{"compound": "tetragonal KRuO2F", "space_group": "I4_1/a", "method": "r²SCAN", "computed minimum direct band gap [eV]": 0.45}
{"compound": "monoclinic In2Th3I12Cl2", "space_group": "C2", "system": "ISPIN = 1", "method": "r2SCAN+rVV10", "volumetric mass density [g/cm³]": 5.48, "energy of cohesion [eV/atom]": 3.62}